| crystal | space group | functional | remark | magnetic moment [μB per atom] | lab value |
|---|---|---|---|---|---|
| cubic ScGa | Pm-3m, #221 | DFT-r2SCAN | - | 0.00 | - |
| trigonal NiMn2Cr2Se6 | P-31c, #163 | DFT-r2SCAN | - | 1.27 | - |
| Nb3Fe3C | Fd-3m | DFT-r2SCAN | - | 0.88 | - |
| orthorhombic HfTa4VO3 | Pmmn, #59 | DFT-PBE | - | 0.00 | - |
| tetragonal Al2Te5 | I4/m, #87 | r2SCAN+rVV10 | - | 0.00 | - |
| tetragonal Li2ScCu2Al | P4mm, #99 | DFT-PBE | - | 0.00 | - |
| tetragonal BaPr2MnS5 | I4/mcm, #140 | DFT-PBE | 4f moments left out | 0.00 | - |
| K2LiAl3F12 | R-3m | DFT-r2SCAN | - | 0.00 | - |
| orthorhombic CuGaGe2As4 | Pmn21, #31 | DFT-r2SCAN | - | 0.00 | - |
| tetragonal SrAg4In4 | P4/nbm, #125 | DFT-r2SCAN | - | 0.00 | - |
| orthorhombic YbAu | Pnma, #62 | DFT-r2SCAN | - | 0.00 | - |
| tetragonal Ni2FeF6 | P42/mnm, #136 | r2SCAN+U | - | 0.00 | - |
| SrBiO2I | P21/m | r2SCAN+rVV10 | - | 0.00 | - |
| tetragonal SrRh2As2 | I4/mmm, #139 | DFT-PBE | - | 0.00 | - |
| YAsTe | P4/nmm | DFT-r2SCAN | - | 0.00 | - |
| monoclinic Ca3Ti4F22 | P2, #3 | r2SCAN+U | - | 0.00 | - |
| rhombohedral Mg2ScNbO6 | R3, #146 | r2SCANh | - | 0.00 | - |
| monoclinic LiMnFeF6 | P21, #4 | r2SCAN+U | - | 0.00 | - |
| orthorhombic LuFeO3 | Cmcm, #63 | r2SCAN+U | - | 0.00 | LuFeO3 (orthoferrite, Pnma): saturation moment per atom 0.0108 μB (in a saturating field, weak ferromagnetic moment of canted antiferromagnet) |
| LiB3O5 | Amm2 | DFT-HSE06 | - | 0.00 | - |
| monoclinic Li2CrO3 | Cm, #8 | r2SCAN+U | - | 0.00 | - |
| monoclinic ZnS2O7 | C2, #5 | DFT-PBE | - | 0.00 | - |
| hexagonal LiScSn | P63/mmc, #194 | DFT-r2SCAN | - | 0.04 | - |
| PbS2O7 | C2/c | r2SCAN+rVV10 | - | 0.00 | - |
| trigonal MnTe | P-3m1, #164 | r2SCAN+rVV10 | - | 0.00 | - |
| orthorhombic CsSnBr2Cl | Pnma, #62 | r2SCAN+rVV10 | - | 0.00 | - |
| monoclinic LiMnFeO4 | Cm, #8 | r2SCAN+U | - | 0.00 | - |
| cubic Cs2MgFe(CN)6 | Fm-3m, #225 | DFT-r2SCAN | - | 0.00 | - |
| tetragonal Ce2CoIn8 | P4/mmm, #123 | DFT-r2SCAN | - | 0.00 | - |
| trigonal CsBePO4 | P-3m1, #164 | DFT-r2SCAN | - | 0.00 | - |
| trigonal BaBi2Sb | P-3m1, #164 | optB86b-vdW | - | 0.00 | - |
| tetragonal Li8N2Te | I41md, #109 | DFT-r2SCAN | - | 0.00 | - |